With r²SCAN+rVV10, we obtain for Pnnm RuP2(010) on P-3m1 SnSe2(0001) a separation work of 0.59 J/m², a d_min (film–substrate) of 2.25 Å and a dipole-induced potential shift at the interface of -0.11 eV.